DFT results

| Compound | Space group | System | Method | Remark | E_vac − E_F [eV] |
|---|---|---|---|---|---|
| Sc2Zn(100) surface | I4/mmm | 9.8 Å film | TM | - | 3.39 |
| Co5PdNi6(010) surface | Cmmm | 10.4 Å film | PBEsol | - | 4.88 |
| ScZr2Au6(010) surface | C2/m | 15.3 Å film | r²SCAN+SOC | - | 4.50 |
| Pd2AgSb(110) surface | Fm-3m | 4.6 Å film | mBEEF | - | 4.45 |
| YPdBC | - | (100) slab, about 9 Å thick (on the ordered crystal's own axes), with Cu for the outermost Pd | r2SCAN | - | 3.36 |
| Sc2SbS | Pnma | (100) surface, 9.9 Å film | PBEsol | - | 4.13 |
| Fe4Co4Ni5(100) surface | I4/m | 4.5 Å film | PBEsol | - | 4.48 |
| Zr2Sn(001) surface | Pnma | 9.1 Å film | PBEsol | - | 3.37 |
| PtPd5(11-20) surface | P-6m2 | 6.8 Å film | HSE06 | - | 4.81 |
| Ba3Ag2Sn2(010) surface | C2/m | 9.9 Å film | PBEsol | - | 2.70 |
| Ca2MgPd2(010) surface | Immm | 11.7 Å film | HSE06 | - | 3.12 |
| Ir3Rh | - | (111) slab, about 9 Å thick, with Zr for the outermost Rh | HISS | - | 4.89 |
| AuBi(10-10) surface | P63/mmc | 11.9 Å film | r2SCAN | - | 3.97 |
| MgCoGa2 | - | (010) film, about 7 Å thick (on the ordered crystal's own axes) | LDA | - | 4.46 |
| NbNiAs | - | (100) slab, about 9 Å thick, with Ge for the outermost As | LDA | - | 4.76 |
| La2PtPd | - | (11-20) slab, about 8 Å thick ({110} on the underlying cubic axes) | rev-vdW-DF2 | - | 3.53 |
| MoCoNi2(100) surface | I4/mmm | 8.7 Å film | mBEEF | - | 4.69 |
| La6Co2Pd(11-20) surface | P-31m | 10.4 Å film | r²SCAN+rVV10 | - | 2.67 |
| Nb2WMo6(110) surface | C2/m | 8.4 Å film | PBEsol | - | 4.09 |
| RhPd5 | P4/mmm | (110) surface, 5.8 Å film | TASK | - | 4.60 |
| Mg4La5Al(110) surface | P4/mmm | 8.2 Å film | BEEF-vdW | - | 3.41 |
| Pd6Al5(001) surface | Immm | 6.4 Å film | HSE06 | - | 4.79 |
| In2Se5 | I4/m | (100) surface, 3.6 Å film | r2SCAN | - | 6.18 |
| CaNi2Cu4(101) surface | I4/mmm | 3.8 Å film | HSE06 | doubtful | 4.65 |